## WMo7 (space group R-3m), neutral Mo vacancy (site 1 of 3), 32-atom cell, Mo-rich
r2SCAN results
formation energy: 3.15 eV

## triclinic CaAu10Cu2 (space group P-1, No. 2), neutral gold monovacancy (12-fold site), 26 atoms per supercell, pure elements as reference
OFR2 results
remark: doubtful: it includes the strain energy of another functional's geometry
formation energy: 0.98 eV

## monoclinic CaLa2Ru (space group C2/m, No. 12), neutral ruthenium on the lanthanum site (3-fold site), 24 atoms per supercell, pure elements as reference
SCAN+rVV10 results
remark: doubtful: it includes the strain energy of another functional's geometry
formation energy: 2.40 eV

## rhombohedral Cd6S5Se (space group R3, No. 146), neutral selenium on the sulfur site (site 1 of 3), 24 atoms per supercell, pure elements as reference
PBEsol results
formation energy: 0.18 eV

## rhombohedral Ba2Pt6AlP (space group R-3m, No. 166), neutral interstitial barium, 30 atoms per supercell, pure elements as reference
HSE06 results
remark: doubtful: it includes the strain energy of another functional's geometry
formation energy: 2.64 eV

## monoclinic CdZn5S3Se3 (space group Cm, No. 8), neutral sulfur on the selenium site (site 3 of 3), 36 atoms per supercell, pure elements as reference
PBEsol results
formation energy: -0.27 eV

## rhombohedral CoPt2Al4 (space group R-3m, No. 166), neutral aluminum on the platinum site, 28 atoms per supercell, pure elements as reference
rVV10 results
remark: doubtful: it includes the strain energy of another functional's geometry
formation energy: 3.29 eV

## tetragonal Ti2Pt9In (space group P4/mmm, No. 123), neutral platinum monovacancy (site 2 of 4), 24 atoms per supercell, pure elements as reference
HSE06 results
remark: doubtful: it includes the strain energy of another functional's geometry
formation energy: 2.29 eV